Simulation summary

| Formula | Space group | System | Functional | Remark | Overall reaction energy per atom removed [eV] |
|---|---|---|---|---|---|
| HfF4(100) with one added HfF4 unit | - | reaction Hf* + 4 F* + 3 CH4(g) → HfF(CH3)3(g) + 3 HF(g) at the added Hf atom (originally bonded to 6 F), 1.52 nm² cell | HSE06-D3(BJ)//r2SCAN+rVV10 | r2SCAN+rVV10 missed its lab check on which materials etch | 8.55 |
| bulk solid NiCl2 | R-3m | etch reaction NiCl2(s) + CH3COOH(g) → NiCl(CH3COO)(g) + HCl(g) | r2SCAN+rVV10 | - | 2.75 |
| GaF3(01-12) at its fivefold site | - | reaction Ga* + 3 F* + 3 CH3OH(g) → Ga vacancy + Ga(OCH3)3(g) + 3 HF(g) at a top Ga atom (originally bonded to 5 F), 2.01 nm² cell | RPBE//r2SCAN+rVV10 | r2SCAN+rVV10 missed its lab check on which materials etch | 3.26 |
| bulk solid Ga2O3 | C2/m | etch reaction 1/2 Ga2O3(s) + 3 HCl(g) + 2 NH3(g) → GaCl3(NH3)2(g) + 1.5 H2O(g) | rev-vdW-DF2//r2SCAN+rVV10 | only r2SCAN+rVV10 has a lab check's verdict | -2.11 |
| five-coordinate site of α-AlF3(01-12) | - | reaction Al* + 3 F* + HCOOH(g) → Al vacancy + AlF2(HCOO)(g) + HF(g) at a top Al atom (originally bonded to 5 F), 1.92 nm² cell | HSE06-D3(BJ)//r2SCAN+rVV10 | r2SCAN+rVV10 missed its lab check on which materials etch | 4.89 |
| amorphous AlOF | - | reaction Al* + 3 F* + 2 NH3(g) → Al vacancy + AlF3(NH3)2(g) at a top Al atom (originally bonded to 4 F and 2 O), in a rebuilt form of the surface, 1.39 nm² cell | RPBE//r2SCAN+rVV10 | not checked against measurements; one site of one small amorphous model | 0.93 |
| hexacoordinate site on the (100) face of ScF3 | - | reaction Sc* + 3 F* + 3 Hacac(g) → Sc vacancy + Sc(acac)3(g) + 3 HF(g) at a top Sc atom (originally bonded to 6 F), 1.62 nm² cell | r2SCAN+rVV10 | this method missed its lab check on which materials etch; includes a rearrangement of the surface; the vacancy's form may be peculiar to r2SCAN+rVV10 | 3.29 |
| bulk solid Y2O3 | Ia-3 | etch reaction 1/2 Y2O3(s) + 3 HCl(g) + PMe3(g) → YCl3(PMe3)(g) + 1.5 H2O(g) | rev-vdW-DF2//r2SCAN+rVV10 | only r2SCAN+rVV10 has a lab check's verdict | -0.25 |
| fluorinated ZnO(10-10) in the wurtzite structure, 11.9×10¹⁴ F/cm² | - | reaction Zn* + 2 F* + 2 CO(g) → Zn vacancy + ZnF2(CO)2(g) at a top Zn atom (originally bonded to 4 F and 1 O), 1.34 nm² cell | r2SCAN+rVV10 | not checked against measurements; the surface is metastable, as it has a lower form | 2.18 |
| fluorinated monoclinic HfO2(-111) surface at a F coverage of 18.3 nm⁻² | - | reaction Hf* + 4 F* + 4 HCOOH(g) → Hf vacancy + Hf(HCOO)4(g) + 4 HF(g) at a top Hf atom (originally bonded to already come out onto the surface, 6.3 Å from its site, and has 6 F), in a rebuilt form of the surface, 1.31 nm² cell | HSE06-D3(BJ)//r2SCAN+rVV10 | r2SCAN+rVV10 missed its lab check on which materials etch; the surface has many rebuilt forms, and lower ones may exist; the surface is metastable, as it has a lower form | 3.38 |
| CoCl2 (10-14) | - | reaction Co* + 2 Cl* + 2 CH3CN(g) → Co vacancy + CoCl2(CH3CN)2(g) at a top Co atom (originally bonded to 5 Cl), 1.49 nm² cell | RPBE//r2SCAN+rVV10 | not checked against measurements | -0.42 |
| YF3 (010) | - | reaction Y* + 3 F* + CH3OH(g) → Y vacancy + YF2(OCH3)(g) + HF(g) at a top Y atom (originally bonded to 8 F), 1.66 nm² cell | HSE06-D3(BJ)//r2SCAN+rVV10 | r2SCAN+rVV10 missed its lab check on which materials etch | 6.49 |
| bulk Cu | Fm-3m | etch reaction Cu(s) + Htfac(g) → Cu(tfac)(g) + 0.5 H2(g) (tfac = trifluoroacetylacetonate) | r2SCAN+rVV10 | - | 2.47 |
| β-ZrF4(-111) slab | - | reaction Zr* + 4 F* + 2 Si(CH3)3(OCH3)(g) → Zr vacancy + ZrF2(OCH3)2(g) + 2 SiF(CH3)3(g) at a top Zr atom (originally bonded to 6 F), 1.80 nm² cell | RPBE//r2SCAN+rVV10 | r2SCAN+rVV10 missed its lab check on which materials etch | 0.22 |
| LaF3 (0001) | - | reaction La* + 3 F* + CH3COOH(g) → La vacancy + LaF2(CH3COO)(g) + HF(g) at a top La atom (originally bonded to 9 F), 1.33 nm² cell | HSE06-D3(BJ)//r2SCAN+rVV10 | r2SCAN+rVV10 missed its lab check on which materials etch | 5.63 |
| MnCl2(10-14) | - | reaction Mn* + 2 Cl* + 2 CH4(g) → Mn vacancy + Mn(CH3)2(g) + 2 HCl(g) at a top Mn atom (originally bonded to 5 Cl), 1.58 nm² cell | rev-vdW-DF2//r2SCAN+rVV10 | r2SCAN+rVV10 missed its lab check on which materials etch | 6.63 |
| a-HfO2 surface, F surface density 6.7 nm⁻² | - | reaction Hf* + 4 F* + 4 Si(CH3)3(OCH3)(g) → Hf vacancy + Hf(OCH3)4(g) + 4 SiF(CH3)3(g) at a top Hf atom (originally bonded to 5 F and 1 O), 1.19 nm² cell | ωB97M-V//r2SCAN+rVV10 | r2SCAN+rVV10 missed its lab check on which materials etch; one patch of a glass that a learned potential made; the surface is metastable, as it has a lower form | 4.20 |
| bulk solid ZnCl2 | Pna21 | etch reaction ZnCl2(s) + 2 CH3CN(g) → ZnCl2(CH3CN)2(g) | ωB97M-V//r2SCAN+rVV10 | only r2SCAN+rVV10 has a lab check's verdict | 0.45 |
| SnF4 (001) | - | reaction Sn* + 4 F* + Ga(NMe2)3(g) → Sn vacancy + SnF3(NMe2)(g) + GaF(NMe2)2(g) at a top Sn atom (originally bonded to 6 F), 1.65 nm² cell | r2SCAN+rVV10 | this method missed its lab check on which materials etch | 4.16 |
| fluorinated α-Al2O3(0001) with 15.3 F/nm² | - | reaction Al* + 3 F* + SiH4(g) → Al vacancy + AlHF2(g) + SiH3F(g) at a top Al atom (originally bonded to 3 O and 3 F), 1.37 nm² cell | ωB97M-V//r2SCAN+rVV10 | r2SCAN+rVV10 missed its lab check on which materials etch | 5.08 |
| bulk CuCl2 | C2/m | etch reaction CuCl2(s) + C2H6(g) → CuCl(C2H5)(g) + HCl(g) | RPBE//r2SCAN+rVV10 | only r2SCAN+rVV10 has a lab check's verdict | 1.86 |
| InF3 (01-12) | - | reaction In* + 3 F* + SiBr4(g) → In vacancy + InF2Br(g) + SiFBr3(g) at a top In atom (originally bonded to 6 F), 1.17 nm² cell | r2SCAN+rVV10 | this method missed its lab check on which materials etch | 3.64 |
| (111)-oriented CuO with a clean surface | - | reaction Cu* + 2 HCOOH(g) → Cu vacancy holding 2 H + Cu(HCOO)2(g) at a top Cu atom (originally bonded to 3 O), 1.39 nm² cell | RPBE//r2SCAN+rVV10 | r2SCAN+rVV10 missed its lab check on which materials etch; another spin state is close in energy; its electronic state is in doubt; r2SCAN+rVV10 distorts this crystal's cell | -0.10 |
| fluorinated bixbyite In2O3(111), with 3.4 F per nm² | - | reaction In* + 3 F* + 2 pyridine(g) → In vacancy + InF3(py)2(g) (py = pyridine) at a top In atom (originally bonded to 3 O and 3 F), 1.78 nm² cell | RPBE//r2SCAN+rVV10 | not checked against measurements | 2.02 |